Simulation summary

According to r2SCAN meta-GGA, V₉O₂₁(PO₄) in I4̄, tetragonal has an average electron effective mass of 1.80 m_e.

At the r²SCAN+U level, LaVO3 in Imma shows an average electron effective mass of 3.30 m_e.

At the r²SCAN+rVV10 level, C₉H₁₂O₃S in P2₁, monoclinic shows an average electron effective mass of 2.50 m_e.

According to r²SCAN+rVV10, C₃₂H₂₆N₂O₄ in P1̄, triclinic has an average electron effective mass of 1.80 m_e.

According to r2SCAN meta-GGA, La₂CdGeO₆ in R3̄, rhombohedral has an average electron effective mass of 0.55 m_e.

According to r2SCAN meta-GGA, MgHgZnF₆ in P3̄1c, trigonal has an average electron effective mass of 0.53 m_e.

According to r²SCAN+rVV10, C₁₅H₁₇NO₃ in P2₁, monoclinic has an average electron effective mass of 3.50 m_e.

At the r²SCAN+rVV10 level, Bi₄SnS₇ in Cm, monoclinic shows an average electron effective mass of 0.33 m_e.

According to r²SCAN+U, MgZnMnO₄ in Imma, orthorhombic has an average electron effective mass of 1.30 m_e.

At the r2SCAN meta-GGA level, PbBiPuO₆ in P3̄1c, trigonal shows an average electron effective mass of 18.00 m_e.

According to r²SCAN+rVV10, MgAl₂Te₂Se₂ in P1, triclinic has an average electron effective mass of 0.45 m_e.

At the r2SCAN meta-GGA level, AgBiCr₂O₈ in I4̄, tetragonal shows an average electron effective mass of 2.10 m_e.

At the r²SCAN+rVV10 level, Tl2ThI2Br4 in C2/m shows an average electron effective mass of 1.70 m_e.

According to r²SCAN+rVV10, C₁₁H₁₆O₅ in P1̄, triclinic has an average electron effective mass of 13.00 m_e.

At the r²SCAN+rVV10 level, Na₃Er₂SbTe₆ in C2/m, monoclinic shows an average electron effective mass of 0.99 m_e.

At the r2SCAN meta-GGA level, HgZnCr₂O₈ in P3̄m1, trigonal shows an average electron effective mass of 4.00 m_e.

At the r²SCAN+rVV10 level, Cs₃PaSe₈ in I4̄2m, tetragonal shows an average electron effective mass of 8.70 m_e.

At the r²SCAN+rVV10 level, C15H12O2S in P-1 shows an average electron effective mass of 6.40 m_e.

According to r2SCAN meta-GGA, AgMg2GaS4 in I-42m has an average electron effective mass of 0.25 m_e.

According to r2SCAN meta-GGA, YTiIrO₆ in C2/c, monoclinic has an average electron effective mass of 6.90 m_e.

According to r2SCAN meta-GGA, ZnHfTeO₆ in P3̄1c, trigonal has an average electron effective mass of 0.42 m_e.

At the r2SCAN meta-GGA level, Li₂CdSiO₄ in Pmn2₁, orthorhombic shows an average electron effective mass of 0.44 m_e.

At the r²SCAN+U level, NiPdPuO₆ in P3̄1c, trigonal shows an average electron effective mass of 8.80 m_e.

According to r²SCAN+rVV10, KNaBeBr₄ in P2₁/m, monoclinic has an average electron effective mass of 0.35 m_e.

At the r²SCAN+U+rVV10 level, BaPb₂MnCl₈ in P2/m, monoclinic shows an average electron effective mass of 0.82 m_e.

At the r2SCAN meta-GGA level, K₂TlNpF₈ in I4̄m2, tetragonal shows an average electron effective mass of 21.00 m_e.

At the r2SCAN meta-GGA level, Ca2LaCu2GaO7 in Ima2 shows an average electron effective mass of 1.00 m_e.

At the r²SCAN+rVV10 level, BaSrZnS₃ in Pnma, orthorhombic shows an average electron effective mass of 0.47 m_e.

At the r2SCAN meta-GGA level, Ba9Nb2O(CN2)N8 in P-1 shows an average electron effective mass of 1.80 m_e.

At the r²SCAN+rVV10 level, C₁₄H₁₀ClNO₂ in P1̄, triclinic shows an average electron effective mass of 6.80 m_e.

According to r2SCAN meta-GGA, Ga₂GeO₄F₂ in Pnma, orthorhombic has an average electron effective mass of 0.35 m_e.

At the r²SCAN+U+rVV10 level, RbHg₂MnCl₈ in P1̄, triclinic shows an average electron effective mass of 6.80 m_e.